## orthorhombic Cd1 Ge1 Li2 Se2 Te2 (Fmm2)
PBEsol+D3 results
remark: without LO-TO splitting
ω_max(Γ): 447 1/cm

## rhombohedral O2 Sc1 Sn1 (R-3m)
PBEsol results
remark: without LO-TO splitting
ω_max(Γ): 574 1/cm

## TaIr2 (Cmcm)
PET-OMat-S (machine-learned potential) results
remark: without LO-TO splitting
ω_max(Γ): 155 1/cm

## TaRhPt (P63/mmc)
PET-OMat-S (machine-learned potential) results
remark: without LO-TO splitting
ω_max(Γ): 207 1/cm